- Cd2 Hg3 S1 Te4 (Cm), (010) slab, 6.8 Å thick: HSE06 theoretical smallest direct gap 1.761 eV
- Sc2 Zn2 Zr3 (R3m), (11-20) slab, 9.5 Å thick: r2SCAN mean distance to the nearest neighbour 2.818 Å, distance between the film's outermost nuclei 8.216 Å, shortest distance between two atoms 2.719 Å
- Ba4 In1 Zn2 (R-3m), (11-20) slab, 8.6 Å thick: HSE06 (remark: doubtful: it includes the strain energy of another functional's geometry) surface energy 0.4 J/m2
- MgY8S4 (I4/m), (101) surface, 11.0 Å film: r2SCAN work function 3.1 eV
- Cd1 O3 Zn2 (Pm), neutral vacant O site (site 1 of 6), supercell size: 24 atoms: HSE06 theoretical widest gap near the Fermi level 1.929 eV, theoretical gap between filled and empty levels 1.929 eV
- MgTiRh4Zn2 (P4/mmm), neutral Zn vacancy (site 2 of 2), 32-atom cell, from the pure elements: r2SCAN+SOC (remark: doubtful: it includes the strain energy of another functional's geometry) formation energy 3.1 eV
- Ir1 Sr2 (Fm-3m), (110) slab, 12.6 Å thick: PBEsol work function 2.9 eV
- Pt3Ag2 (R-3m), (10-11) surface, 9.6 Å film: r2SCAN work function 5.0 eV